With PBEsol on rescaled r2SCAN geometries, we obtain for a free-standing 1.15 nm thick (111) film of Al in Fm-3m (5 atomic layers, with 7.3 F atoms/nm² adsorbed in an ordered layer on the top face) a DOS(E_F) normalised by the number of atoms in the conductor of 0.444 states/(eV atom).

With HSE06 on r2SCAN geometries, we obtain for an O atom (bonded to 3 In and 1 Zn; 3.71 Å from the defect) at an O vacancy (charge 0; the missing O was bonded to 3 In and 1 Ga; nearest metals In at 2.2 Å, Ga at 2.2 Å, In at 2.4 Å, In at 2.8 Å and In at 3.0 Å) in a-InGaZnO4 (low density, 5.53 g/cc) (remark: such values missed their lab check; a learned potential made the glass) a ¹⁷O quadrupolar coupling constant C_Q of -1.58 MHz.

Calculations on tetrakis(dimethylamido)hafnium adsorbed on a full inhibitor layer of benzotriazole (bound by benzotriazole + OH* → C6H4N3* + H2O; 2.1 per nm²) on a-SiO2 slab with 4.1 surface OH per nm² (in-plane cell area 1.45 nm²) with optB88-vdW//r2SCAN+rVV10 (remark: not checked against measurements; one patch of a glass that a learned potential made; the slab has a lower form) yield a molecular E_ads, negative for exothermic adsorption of -1.23 eV.

With transition-state theory on PBE0-D3(BJ), we obtain for the gas-phase reaction Ti(OtBu)4 → Ti(OH)(OtBu)3 + Me2C=CH2 (remark: not checked against measurements) a lg(k∞/s⁻¹) at T = 200 °C of -11.1, a lg(k∞/s⁻¹) at T = 300 °C of -6.7 and a lg(k∞/s⁻¹) at T = 400 °C of -3.6.

With optB88-vdW//rev-vdW-DF2, we obtain for the reaction Rh(EtCp)(chd)(g) + 9/4 (CH3)3CNH2(g) → Rh(s) + 79/8 C2H4(g) + 9/4 HCN(g) (chd: 1,3-cyclohexadiene) (remark: this method missed its lab check, putting depositions too far uphill) a ΔE_elec of reaction of 10.26 eV, a thermodynamic driving force as ΔG of reaction at 200 °C, each gas at 1 bar of 2.21 eV, a thermodynamic driving force as ΔG of reaction at 300 °C, each gas at 1 bar of 0.73 eV and a thermodynamic driving force as ΔG of reaction at 400 °C, each gas at 1 bar of -0.73 eV.

With ωB97M-V/C-PCM//B3LYP-D4, we obtain for the Si–Cl bond-breaking reaction between the F⁻ anion and SiCl2(OH)-Cl with water as solvent (3 added explicit waters, c(etchant) = 1 mol/L, along the associative path) (remark: this method missed its lab check) a Gibbs free energy of association of the separated reactants into the reactant complex at 25 °C of -1.1 kJ/mol, a Gibbs free energy of the first transition state (Si-F bond formation) relative to the separated reactants at 25 °C of 29.5 kJ/mol, a Gibbs free energy of the intermediate (adduct) relative to the separated reactants at 25 °C of -53.4 kJ/mol, a ΔG(isolated reactants → transition state 2) for cleavage of the Si–Cl bond at 25 °C of -47.9 kJ/mol and a ΔG(separated reactants → product complex) at 25 °C of -82.3 kJ/mol.

Calculations on the Al + Cd system (two neutral atoms in free space) (lowest electronic state found, head-on collision, vs. center-of-mass energy) with scalar-relativistic MP2 (remark: not checked against measurements) yield a classical turning point at 1 eV of 2.109 Å, a classical turning point at 3 eV of 1.886 Å, a classical turning point at 10 eV of 1.586 Å, a classical turning point at 30 eV of 1.292 Å, a classical turning point at 100 eV of 1.011 Å and a classical turning point at 300 eV of 0.775 Å.

With rev-vdW-DF2, we obtain for gaseous W(C12H10N3)2(NtBu)2 (C12H10N3 has SMILES c1ccc(N=N[N-]c2ccccc2)cc1) (from the crystal with space group P-1, 2 formula units per primitive cell) a dipole moment of 0.74 D and a mean bond length ⟨d(W–N)⟩ of 2.071 Å.

With DFT-r2SCAN, we obtain for N on O's site next to N on O's site in monoclinic HfO2 in P21/c (charge +3, at a 3-fold site of O, C1 symmetry, local vibrational mode: the only one, mainly a stretch of N-N) (remark: its lab check passed, but had no case like this) a harmonic wavenumber of 1879 cm^-1 and a harmonic LVM frequency (defect nitrogen pair as ¹⁵N¹⁵N instead of ¹⁴N¹⁴N) of 1816 cm^-1.

With transition-state theory on ωB97M-V//r2SCAN+rVV10, we obtain for the etch step (*Si)SiCl3 + HCl(g) → *SiH + SiCl4(g) (HCl breaking the last Si-Si back bond; once the site has reacted with 2 HCl) on Si(111) with one H on each top Si atom (1.15 nm² slab cell) (remark: r2SCAN+rVV10 missed its lab check on barriers; a higher saddle may lie on the way; other bonds change too) a common logarithm of the reaction frequency per free site in s⁻¹ at 25 °C, gas supplied at 1 Torr of -25.8, a common logarithm of the reaction frequency per free site in s⁻¹ at 250 °C, gas supplied at 1 Torr of -13.4, a common logarithm of the reaction frequency per free site in s⁻¹ at 600 °C, gas supplied at 1 Torr of -6.7, a log10 k_ads→TS (s⁻¹) at 25 °C, adsorbed state as reactant of -19.7 and a log10 k_ads→TS (s⁻¹) at 250 °C, adsorbed state as reactant of -6.3.

Calculations on gaseous Hf(OEt)4 (name: tetraethoxohafnium) with PBE0-D3(BJ)//ωB97X-D3(BJ) (remark: not checked against measurements; the ion is at best metastable) yield an electron affinity E(optimized neutral) − E(optimized anion) of -0.70 eV and a negative-ion vertical detachment energy of 1.19 eV.

Calculations on arsenic on the oxygen site in ZnO (-1 charge state, excluding phonon scattering by free carriers, isotropic average) with PBEsol (partly with r2SCAN force constants) + T-matrix and Boltzmann transport (remark: the same calculation in r2SCAN missed its lab check on dopants that give free carriers; the defect's scattering is probably a little low) yield a lattice thermal conductivity at 300 K for a defect concentration of 1 × 10¹⁷ cm⁻³ of 46.3 W m-1 K-1, a κ_L at 300 K with 1 × 10¹⁸ defects/cm³ of 45.6 W m-1 K-1, a k_L (300 K, defect conc. 1e19 cm⁻³) of 40.7 W m-1 K-1, a lattice thermal conductivity κ_L (300 K, 1e20 defects/cm³) of 26.5 W m-1 K-1 and a k_L (300 K, defect conc. 1e21 cm⁻³) of 11.1 W m-1 K-1.

Calculations on MoOBr3 on Mo(110) with RPBE//rev-vdW-DF2 (remark: the same calculation in rev-vdW-DF2 missed its lab check on binding energies) yield a ΔG_ads (harmonic approximation, 200 °C, 10 Pa) of -2.17 eV, a ΔG_ads (harmonic approximation, 300 °C, 10 Pa) of -1.86 eV and a ΔG_ads (harmonic approximation, 400 °C, 10 Pa) of -1.56 eV.

With HSE06 on r2SCAN geometries, we obtain for GaN in No. 186 (hexagonal wurtzite, compressive loading parallel to [0001], cell otherwise free to deform) (remark: on a coarse k-mesh that may miss the band edges) a band gap at the r2SCAN maximum stress of 3.24 eV.

With rev-vdW-DF2, we obtain for scission of CH3O* into CH3* and O* on Si-terminated MnP-type RhSi(011) (cell axes ordered b < a < c) (remark: this method missed its lab check) an intrinsic activation energy of the surface step, from the adsorbed reactant of 2.24 eV.

With DFT-r2SCAN, we obtain for NiSi in No. 62 (MnP-type, b < a < c, uniaxial tension along [001], all other stress components relaxed) a min. phonon freq. (12.5% tensile strain, small-supercell q-points, excl. Γ acoustic modes, imaginary if < 0) of 0.86 THz.